Within transition-state theory on r²SCAN+rVV10 (no better than guessing on published processes), the initial uptake of tricarbonyl(trimethylenemethane)ruthenium after the inhibitor butanal (100 Pa; a full layer wherever it stays) on unterminated Ru(0001) vs. β-Si3N4(0001) functionalized with OH at 6.0/nm² and NH at 6.0/nm² (gas-phase precursor at a pressure of 10 Pa) (remark: this method missed its lab check on sticking probabilities; first steps on ideal surfaces, not a film's selectivity; the slab has a lower form; this approach missed its lab check on selectivity; uptake on Ru(0001) may be too high; uptake on hydroxylated Si3N4 may be too low) is found to have a decimal log of the ratio of uptake rates on Ru(0001) and on OH-terminated Si3N4 at 150 °C of 3.7 and a decimal log of the ratio of uptake rates on Ru(0001) and on OH-terminated Si3N4 at 250 °C of 3.8.